intermetallic Pt<sub>2</sub>BeGa (space group Fm-3m) by DFT (PBEsol) (remark: without LO-TO splitting) → maximum zone-center phonon frequency (no LO-TO splitting) 275 cm-1